Computed values

Ca$_2$AgGa$_2$ (C2/m, monoclinic) by DFT (r2SCAN) -> average QTAIM charge of Ca 1.36 e, average QTAIM charge of Ag -0.88 e, average QTAIM charge of Ga -0.92 e